In2Cu2Pd2TiZr (No. 115), substitutional cadmium impurity at the indium site (14-fold site), 1 in 8
functional: GGA-PBEsol
mean density of states in a window of roughly ±0.4 eV centred on EF: 0.504 states/eV per atom

Hf3CP (No. 63)
functional: GGA-PBEsol
mean density of states in a window of roughly ±0.4 eV centred on EF: 0.368 states/eV per atom

TaHf2Se6, neutral hafnium antisite on the tantalum site in a sheet, 36-atom cell
functional: r²SCAN
mean density of states in a window of roughly ±0.4 eV centred on EF: 0.328 states/eV per atom

V2GaC (P63/mmc), Li substituting for Ga, 1 in 8
functional: GGA-PBEsol
mean density of states in a window of roughly ±0.4 eV centred on EF: 0.554 states/eV per atom

Rh5Ru7 (No. 156), substitutional iron impurity at the rhodium site (site 4 of 5), 20% Fe
functional: vdW-DF
mean density of states in a window of roughly ±0.4 eV centred on EF: 1.076 states/eV per atom
spin polarization near EF: -2.97 %
total magnetic moment per cell: 2.151 μB
highest spin moment of any atom: 2.430 μB

brannerite Ti2UO6, substitutional bismuth impurity at the titanium site, 1 in 8
functional: GGA-PBEsol
remark: doubtful
mean density of states in a window of roughly ±0.4 eV centred on EF: 0.721 states/eV per atom
spin polarization near EF: 77.90 %

Nb5AlSn2 (C2/c), Zr substituting for Nb (15-fold site), 1 in 20
functional: HSE
remark: doubtful: the cells may differ in a second way, such as a distortion that only some of them made, so their differences needn't come from the stated change
mean density of states in a window of roughly ±0.4 eV centred on EF: 0.445 states/eV per atom

Nb3Te4 (P63/m), Zr substituting for Nb, 1 in 12
functional: r2SCAN+rVV10+SOC
mean density of states in a window of roughly ±0.4 eV centred on EF: 0.399 states/eV per atom